DFT results

the reaction N2H4* → 2 NH2* on Rh(211) precovered with 1.7 acac per nm² (1.78 nm² cell, acac: acetylacetonate) was studied in harmonic transition-state theory on r²SCAN+rVV10//rev-vdW-DF2 (remark: the same calculation in rev-vdW-DF2 missed its lab check on clean surfaces' barriers; any barrier to entering the layer is left out; the slab's lower magnetic state isn't used), where its log10 of the reactive sticking probability at 300 °C, assuming no blocking by the layer equals 0.0.
Within r²SCAN with HSE06 band edges, a substitutional beryllium impurity at the yttrium site (Be_Y) in trigonal FOY (remark: this method missed its lab check on levels) is found to have a ZPL (e⁻ capture at q = 0) of 5.34 eV, a reorganisation energy λ for electron capture by a centre of charge 0 of 1.62 eV, a mean energy of the phonons coupled to electron capture by a center of charge 0 of 49 meV, a lower bound on the Huang–Rhys factor S for electron capture in charge state 0 of 32.8, a classical NMP barrier (e⁻ capture, initial charge state 0) of 2.14 eV and an emission bandwidth at 300 K for electron capture by a center of charge 0 of 0.77 eV.
Within HSE06 on r²SCAN geometries, a Ga atom (bonded to 4 O; 3.96 Å from the defect) at an O vacancy holding one H (charge -1; as H on metal; the missing O was bonded to 2 In, 1 Ga and 1 Zn; nearest metals In at 1.8 Å, Zn at 1.9 Å, Ga at 2.3 Å, In at 2.6 Å and Zn at 3.0 Å) in amorphous InGaZnO4 (remark: such values missed their lab check; a learned potential made the glass; it may ionize in a larger cell; metals trap two of the electrons, and in HSE06 such forms are almost never as stable as charge +1) is found to have a ⁷¹Ga quadrupolar coupling constant C_Q of 27.5 MHz.
Within r²SCAN+rVV10, monolayer HfS2 on a polar monolayer of CuBiP2S6 (√3×√3 on 1×1 cells, rotated by 30°, the polar layer strained to fit, the polar layer's dipole away from HfS2, which lies on its side without the Cu) (remark: not checked against measurements) is found to have a valence band maximum relative to the vacuum above (at 0.47 of the way from Γ to M in the supercell's folded zone) of -6.401 eV, a layer-projected weight of the valence band maximum (VBM) on layer 1 from the bottom of 98 %, a layer-projected weight of the valence band maximum (VBM) on layer 2 from the bottom of 2 %, a conduction band edge at M in the supercell's folded zone, relative to the vacuum above of -5.114 eV, a fraction of the CBM probability density in layer 1 from the bottom of 1 % and a fraction of the CBM probability density in layer 2 from the bottom of 99 %.
Within PBE0-D3(BJ)//ωB97X-D3(BJ), the gas-phase dissociation MgPhCl → MgPh + Cl (remark: not checked against measurements) is found to have a BDE(0 K) of 4.69 eV.
the reaction Mo((CH3)3CN)2(N(CH3)2)2(g) + 4 SiH3Cl(g) → MoSi2(s) + (CH3)3CNH2(g) + CH3C(CH2)CH3(g) + 2 CH3NCH2(g) + 2 SiCl2(g) + 13/2 H2(g) + 1/2 N2(g) was studied in r²SCAN+rVV10//rev-vdW-DF2 (remark: this method missed its lab check, putting depositions too far uphill), where its electronic energy of reaction equals 4.10 eV, its reaction free energy at 200 °C with each gas at 1 bar equals -1.57 eV, its reaction free energy at 300 °C with each gas at 1 bar equals -2.61 eV and its reaction free energy at 400 °C with each gas at 1 bar equals -3.66 eV.
Within harmonic transition-state theory on optB88-vdW//rev-vdW-DF2, the reaction Rh(CH2CHCH2)(CO)2* → Rh(CH2CCH2)(CO)2* + H* on Si-terminated MnP-type RhSi(011) (axes b < a < c) precovered with 7.6 Cl per nm² (1.58 nm² cell) (remark: the same calculation in rev-vdW-DF2 missed its lab check on clean surfaces' barriers; the layer rearranges into a higher form than its reference, and a lower one may exist; the barrier may be too low, as DFT didn't follow the whole path; may be too fast, as any rise to the separated fragments isn't counted) is found to have a log10 of the forward rate coefficient in s⁻¹ at 200 °C of 4.7, a log10 of the forward rate coefficient in s⁻¹ at 300 °C of 6.4, a log10 of the forward rate coefficient in s⁻¹ at 400 °C of 7.7 and a log10 of the reactive sticking probability at 300 °C, assuming no blocking by the layer of -5.5.
The etch reaction LaCl3(s) + 2 CH3OH(g) → LaCl(OCH3)2(g) + 2 HCl(g) of bulk solid phase of LaCl3 in P63/m was studied in ωB97M-V//r²SCAN+rVV10 (remark: only r2SCAN+rVV10 has a lab check's verdict), where its overall reaction energy, normalised to the number of atoms removed equals 4.82 eV.
A substitutional scandium impurity at the cerium site (Sc_Ce) in ceria (CeO2) in Fm-3m, No. 225 (N↑ − N↓ equivalent to 3 μB at q = +2 and 2 μB at q = +1) was studied in r²SCAN (remark: the same atoms are lower as another defect; from an extrapolated curve; such values missed their lab check), where its Franck–Condon relaxation energy in charge state +2 after a vertical transition from charge state +1 equals 0.73 eV and its HR factor, q = +2, starting at the q = +1 geometry equals 23.
A substitutional sodium impurity at the aluminum site (Na_Al) in corundum (Al2O3) (total spin moment of 2 μB in the +2 charge state and 3 μB in the +1 charge state, with a metastable structure in the +1 charge state) was studied in HSE (remark: the spin is unsure; a lower electronic state was found; the carrier changes its orbital on the way; from an extrapolated curve; such barriers missed their lab check, and real ones can be far lower), where its classical barrier to hole trapping by the defect in charge state +1, from configuration-coordinate curves equals 0.74 eV.
Ru incorporated on the Ti sublattice where C54-type TiSi2(001) coherently joins O-terminated low-quartz SiO2(0001) (substituting on the most compressed Ti site, one solute atom per 0.59 nm², matched at 1:1 surface cells, rotated by 0.1°, SiO2 strained by -2.9% and -3.4%, with a the shortest axis and c the longest) was studied in r²SCAN (remark: not checked against measurements; an idealized interface, with no sites tried inside the SiO2), where its solute binding energy relative to a substitutional site in bulk TiSi2, negative if bound equals 1.77 eV.
Within LAK on r²SCAN geometries, an O atom (bonded to 1 In and 3 Zn; 3.37 Å from the defect) at interstitial H (charge -1; as a hydroxyl; nearest metals Zn at 2.4 Å, Zn at 2.4 Å, Zn at 2.7 Å, Zn at 2.8 Å and Zn at 2.9 Å) in amorphous In-Zn oxide (In:Zn = 1:3) (remark: such values missed their lab check; a learned potential made the glass; it may ionize in a larger cell; metals trap two of the electrons, and in HSE06 such forms are almost never as stable as charge +1; includes a lasting rearrangement of the glass) is found to have a nuclear quadrupole coupling constant C_Q of ¹⁷O of -2.86 MHz.
The etch step (*N)2SiF2 + HF(g) + H2O(g) → (*N)SiF3 + *NH + H2O(g) (HF breaking the Si-N back bond, with H2O as the proton's relay; once the site has reacted with 1 HF) on β-Si3N4(10-10) surface with 4.5 NH2 groups and 4.5 NH groups per nm² (in-plane cell area of 1.32 nm²) was studied in r²SCAN+rVV10 (remark: so low a frequency is only rough), where its lower-bound value of the transition structure's imaginary frequency equals 149 cm^-1.
A free-standing 0.89 nm thick (0001) film of Re in P63/mmc (4 atomic layers, 300 K, current along [11-20]) was studied in PBEsol + non-self-consistent spin-orbit coupling on rescaled r²SCAN geometries (remark: not checked against measurements), where its ballistic-limit G/W (chemical potential shift Δμ = -0.2 eV) equals 14.5 G₀/nm, its ballistic-limit G/W (chemical potential shift Δμ = -0.1 eV) equals 13.4 G₀/nm, its ballistic-limit G/W (chemical potential shift Δμ = +0.1 eV) equals 12.1 G₀/nm and its ballistic-limit G/W (chemical potential shift Δμ = +0.2 eV) equals 11.9 G₀/nm.
Within ωB97X-D3(BJ), gaseous Ru(acac)2(cod)⁻ (doublet, anion of: bis(acetylacetonato)(1,5-cyclooctadiene)ruthenium) is found to have a smallest O-Ru-cod angle of 108 degrees and a largest O-Ru-cod angle of 135 degrees.
The osmium interstitial (Os_i) in CTa2 in P-3m1, No. 164 was studied in RPBE on r²SCAN geometries (remark: not checked against measurements; a lower, disordered structure isn't counted), where its dissolution energy of Os, referenced to bulk Os equals 6.85 eV.